Simulation summary

Crystal	Symmetry	Theory	Density of states within about 0.2 eV of the Fermi level [states/eV per atom]
Ti4WCo3	P4/mmm	r2SCAN+rVV10	0.899